First-principles data

N on O's site next to N on O's site in hexagonal La2O3 (P-3m1) (charge +2, spin 1, on the O site with 6 La at a mean 2.73 Å and the O site with 4 La at a mean 2.39 Å, about Cs symmetry) was studied in r2SCAN on HSE06 geometries, where its spin population summed over all La atoms equals 0.26 electrons, its spin population summed over all N atoms equals 1.61 electrons and its spin population summed over all O atoms equals 0.14 electrons.
A complex of an oxygen monovacancy and a lanthanum atom occupying a zirconium lattice site in zircon-type ZrSiO₄ (charge 0, spin 1/2, about Cs symmetry) was studied in r2SCAN on HSE06 geometries (remark: this charge is never the stable one), where its spin population summed over all La atoms equals 0.07 electrons, its spin population summed over all O atoms equals 0.31 electrons, its spin population summed over all Si atoms equals 0.55 electrons and its spin population summed over all Zr atoms equals 0.07 electrons.